Simulation summary

Formula; Space group; Method; Remark; Magnetization M [μ_B/atom]
Ti16Ge5N12; P-6m2; PBEsol; -; 0.00
K2NiF4-type C2S; I4/mmm, tetragonal; r2SCAN; -; 0.00
La10Cu7O22; Cmmm, orthorhombic; r²SCAN+U+rVV10; -; 0.00
Sr7Ag2O12; R32; r2SCAN; -; 0.00
ThZr2CTe; Cmcm, orthorhombic; r2SCAN; -; 0.00
RuO2; I4/m; r2SCAN; -; 0.00
ScInTiO5; Pnma, orthorhombic; HSE06; -; 0.00
Sc2ZrGe3; Cmcm, orthorhombic; r2SCAN; -; 0.00
RuIr8(NH3)2(AsS)8(S2); P21/c, monoclinic; rev-vdW-DF2; -; 0.00
Li3AlSb2; I-42d, tetragonal; r2SCAN; -; 0.00
Hf9Pd4Pt; P4/mmm, tetragonal; r2SCAN; -; 0.00
LaSmGaAlO6; Pc, monoclinic; r2SCAN; 4f moments left out; 0.00
ThTaMoO6; P21/c, monoclinic; r²SCAN+U+rVV10; -; 0.00
ZrAl26B54; P6/mmm; r2SCAN; -; 0.00
CsCa3O; P4mm, tetragonal; PBEsol; -; 0.00
NaSc8(NH)(NH2)3F20; Pm, monoclinic; r2SCAN; -; 0.00